First-principles data

formula & space group & system & functional & result \\
\hline
triclinic Hf$_3$O$_8$Ti & P$\bar{1}$, no. 2 & V$_{\mathrm{Hf}}$, site 2i at 0.22 0.29 0.48 & r2SCAN with HSE06 band edges & transition level above valence band (0/-1) 1.35 eV; transition level below conduction band (0/-1) 3.24 eV \\
Cu2MgSnSe4 & I-42m & holes & HSE06 + SOC & Seebeck coefficient at 600 K (doping 1e+18 per cm³) 628 μV/K; Seebeck coefficient at 600 K (doping 1e+19 per cm³) 431 μV/K; Seebeck coefficient at 600 K (doping 1e+20 per cm³) 245 μV/K; Seebeck coefficient at 600 K (doping 1e+21 per cm³) 110 μV/K \\